When Na3TeH (Pm-3m) is calculated with DFT (r2SCAN) (remark: without LO-TO splitting), the maximum zone-center phonon frequency (no LO-TO splitting) is 742 cm-1. When PbMgF6 (R-3, #148) is calculated with DFT (r2SCAN) (remark: without LO-TO splitting), the maximum zone-center phonon frequency (no LO-TO splitting) is 523 cm-1. We ran LAK on Ca2PI (R-3m) and found that its calculated bandgap energy is 2.15 eV. We ran hybrid DFT (HSE06) on La2Sr2O2Te3 (C2/m, #12) and found that its incompressibility is 37 GPa. We ran DFT (r2SCAN) on LuBa2SbO6 (R-3m, #166) (lattice fixed to that of Ba2LuBiO6) and found that its average nearest-neighbor distance is 2.242 angstrom and its mean Sb-site bond distance (CN = 6) is 2.024 angstrom. We ran DFT (r2SCAN) on KAg2SbSe4 (I-42m) (+1% biaxial strain in the (100) plane, other dimensions held) (remark: without LO-TO splitting) and found that its maximum zone-center phonon frequency (no LO-TO splitting) is 244 cm-1. When AuAgF6 (P312) is calculated with SevenNet-0 (machine-learned potential), the formation energy is -1.01 eV per atom. We ran optB86b-vdW on InGaAlVAs4 (Pm) (+2.4% uniaxial strain along [100]) and found that its mean atomic volume is 24.8 Å^3/atom. We ran GFN1-xTB (tight binding) on Si2Ge3C (Imm2) (+0.5% biaxial strain in the (001) plane) and found that its wavenumber of the lowest-lying optical phonon at the Brillouin zone centre (negative if imaginary) is 74.91 cm-1. When W2VMo (F-43m, #216) is calculated with hybrid DFT (HSE06), the DOS near EF (about ±0.2 eV) is 0.337 states/eV per atom and the mean Fermi velocity ⟨vF⟩ is 8.385 10⁵ m/s. We ran r2SCAN+SOC on La3AsPSe (C2/c, #15) and found that its DOS near EF (about ±0.4 eV) is 0.337 states/eV per atom and its excess enthalpy over a mechanical mixture of Immm La3As2Se and Immm La3P2Se is 1.607 meV per atom. We ran DFT (r2SCAN) on In4PBiSb2 (R3m, #160) and found that its formation energy is -0.18 eV per atom. We ran DFT (r2SCAN) on LaZnSn2Si (I4mm) and found that its mass per unit volume is 6.484 g/cc, its average nearest-neighbor distance is 2.760 angstrom, its cell length a is 5.026 angstrom, its length of lattice vector c is 9.524 angstrom and its mean Sn-site bond distance (CN = 4) is 2.775 angstrom. When 2H-zinc selenide is calculated with DFT (r2SCAN), the lattice thermal conductivity at 300 K, averaged over x, y and z is 18.02 W/m·K, the lattice thermal conductivity perpendicular to the c axis at 300 K is 17.83 W/m·K, the c-axis lattice thermal conductivity at 300 K is 18.41 W/m·K and the direction-averaged lattice contribution to the thermal conductivity at 300 K with every element isotopically pure is 19.08 W/m·K. In the lab, ZnSe (F-43m) shows a thermal conductivity of 18 W/(m K) (300 K, CVD material) and a thermal conductivity of 19 W/(m K) (300 K, lattice part). In the lab, ZnSe (cubic, F-43m) shows a thermal conductivity of 18 W/(m K) (single crystal). We ran GAM on ZnTi2Hf (P4/mmm, #123) (remark: without LO-TO splitting) and found that its maximum zone-center phonon frequency (no LO-TO splitting) is 251 cm-1. When SnCu2MgTe4 (I-42m, #121) is calculated with DFT (LDA), the wavenumber of the lowest-lying optical phonon at the Brillouin zone centre (negative if imaginary) is 41.11 cm-1. We ran vdW-DF3-opt2 on Pt2B (P63/mmc, #194) (+1.12% shear deformation between [0001] and [11-20]) and found that its calculated bandgap energy is 0.00 eV. We ran DFT-PBEsol on IrCoTa10 (C2/m, #12) (remark: doubtful: it relaxed to a cell whose proportions differ from the given one's by over 8%) and found that its DOS near EF (about ±0.4 eV) is 0.747 states/eV per atom, its spin polarization around the Fermi energy is 2.83 %, its highest Γ-point phonon frequency of the simulation cell is 199.7 cm-1, its max. atomic spin moment ms is 0.669 Bohr magnetons and its excess enthalpy over a mechanical mixture of Cmmm Ta5Ir and Cmmm Ta5Co is 3.992 meV per atom. We ran DFT (r2SCAN) on Mg2Ge2PBi3 (C2, #5) and found that its mass per unit volume is 5.759 g/cc, its average nearest-neighbor distance is 2.551 angstrom, its cell length a is 13.37 angstrom, its b-axis length is 6.512 angstrom, its length of lattice vector c is 6.271 angstrom and its lattice parameter β (conventional cell) is 115.9 degrees. We ran DFT (r2SCAN) on GeSi5C6 (Pmm2, #25) and found that its formation energy is -0.24 eV per atom. We ran DFT (LDA) on Al2RuHf (F-43m, #216) and found that its mean atomic volume is 15.1 Å^3/atom. We ran MACE-MPA-0+D3(BJ) (machine-learned potential) on GaBNAs (P-6m2) (at 0.5 GPa) (remark: doubtful: it relaxed to a cell whose proportions differ from the given one's by over 8%) and found that its mean atomic volume is 14.9 Å^3/atom. When BiAl3InAs3 (Pm, #6) is calculated with AM05 (remark: doubtful: it includes the strain energy of another functional's geometry), the formation energy is -0.19 eV per atom. We ran DFT (LDA) on zirconium monosulfide (ZrS) (P-62m, #189) and found that its DOS near EF (about ±0.2 eV) is 0.327 states/eV per atom. We ran SOGGA on BiAuCa2 (Fm-3m, #225) and found that its wavenumber of the lowest-lying optical phonon at the Brillouin zone centre (negative if imaginary) is 37.08 cm-1. We ran DFT (r2SCAN) on D022 Ga3Nb (uniaxially strained by -0.8% along [001]) (remark: doubtful) and found that its orientationally averaged unscreened plasma frequency is 2.138 eV and its c-axis unscreened plasma energy is 2.215 eV. When NaGaO2 (I-42d) is calculated with PET-OMat-S (machine-learned potential) (remark: without LO-TO splitting), the maximum zone-center phonon frequency (no LO-TO splitting) is 686 cm-1. When Ga2GeTe (I-42d, #122) is calculated with optB88-vdW (remark: doubtful: it includes the strain energy of another functional's geometry), the formation energy is -0.19 eV per atom. When Zn3Se2Te (Imm2) (+3% biaxial strain in the (001) plane, other dimensions held) is calculated with hybrid DFT (HSE06), the calculated smallest valence-to-conduction band gap at the same k-point is 1.869 eV. We ran r2SCAN+D3(BJ) on In2Pt3S2 (R-3m, #166) and found that its formation energy is -0.51 eV per atom. We ran PET-OMat-S+D3(BJ) (machine-learned potential) on Hg4SSeTe2 (I-42m, #121) and found that its elastic stiffness c44 is 7.22 GPa, its ν_VRH is 0.409, its vL (polycrystal) is 2.683 km/s, its vt (polycrystal) is 1.053 km/s and its θD^el is 112.7 K. We ran r2SCANh on Al3In3NP5 (P3m1, #156) (uniaxially strained by +1.5% along [1-100]) and found that its strain energy per atom is 1.888 meV per atom and its uniaxial tensile stress (negative in compression) is 1.859 GPa.